Calculated properties

At the DFT (PBE) level, HfTa$_3$C$_2$N$_2$ (P3m1, #156) (-1.6% axial strain in the [0001] direction) shows a density of states within about 0.2 eV of the Fermi level of 0.401 states/eV per atom, an energy relative to the unstrained cell of 4.395 meV/atom and a uniaxial stress, positive in tension of -8.150 GPa.
At the PET-OMat-S (machine-learned potential) level, Hg2Mg5S6Te (R3m) shows a volume of 25.6 Å³ per atom.
According to DFT (PBE), NiAl$_2$ (Immm, #71) (sheared by +2.4% between the [010] and [001] axes) has a density of states within about 0.2 eV of the Fermi level of 0.269 states/eV per atom, a mean Fermi velocity of 7.653 10⁵ m/s, an energy relative to the unstrained cell of 2.615 meV/atom and a shear stress of 2.591 GPa.
According to r2SCAN meta-GGA, Mn5FeSn2 (Amm2) has a density of states within about 0.2 eV of the Fermi level of 0.822 states/eV per atom, a spin polarisation near the Fermi level of -37.13 % and a largest spin moment on one atom of 3.083 μB.